compound	system	method	calculated VBM–CBM gap [eV]	lab value
chalcopyrite LiGaTe<sub>2</sub>	geometry optimized at the r²SCAN+rVV10 level	DD-RSH-CAM with spin-orbit coupling	2.65	band gap 2.31 eV (chalcopyrite)